Computed values

HSE predicts that Zn substituting for Li in Li2LaAlO4 [I-42m] (1 in 8) (remark: doubtful: it includes the strain energy of another functional's geometry) has a ΔE$_{sub}$ of 4.51 eV.
HSE gives oxygen-site carbon (site 4 of 4) in monoclinic LaO$_4$Ta [P2$_1$/c] (substituted fraction x = 1/16) a ΔE$_{sub}$ of 8.51 eV.
r²SCAN predicts that titanium-site germanium in α-AuTi (substituted fraction x = 1/16) has a ΔE$_{sub}$ of 1.02 eV.
r²SCAN gives niobium-site zirconium in monoclinic tantalum niobium molybdenum carbide Ta$_5$Nb$_2$MoC$_8$ [C2/m] (substituted fraction x = 1/4) a ΔE$_{sub}$ of -0.87 eV.
GGA-PBEsol predicts that tantalum-site niobium (site 1 of 2) in monoclinic lanthanum yttrium tantalum oxide LaYTa$_2$O$_8$ [C2] (substituted fraction x = 1/4) has a ΔE$_{sub}$ of 0.40 eV.
r²SCAN+SOC gives molybdenum-site lutetium in γ-CMo (substituted fraction x = 1/18) a ΔE$_{sub}$ of 2.29 eV.
GGA-PBEsol predicts that Pb substituting for Sn (next to 3 Ni and 3 Pd) in PdAuNiSn2 [P3m1] (1 in 12) has a ΔE$_{sub}$ of 0.85 eV.
GGA-PBEsol gives silicon-site indium in tetragonal GeLa$_2$Ni$_2$Si [P4mm] (substituted fraction x = 1/4) a ΔE$_{sub}$ of 1.03 eV.